Simulation summary

At the DFT-HSE06 level, VFe2Al [P4/mmm] shows a density of electronic states g(E) within roughly 0.2 eV on either side of the Fermi level of 0.127 states/eV per atom. At the DFT-PBEsol level, Mg3Co4Ga [P4/mmm] shows a volume of 13 Å³ per atom. At the DFT-r2SCAN level, Co7Ge [Fm-3m, #225] shows a magnetization M of 1.5 μB/atom. According to DFT-r2SCAN, SrMgZn2In2 [P-3m1, #164] has a density of electronic states g(E) within roughly 0.2 eV on either side of the Fermi level of 0.357 states/eV per atom.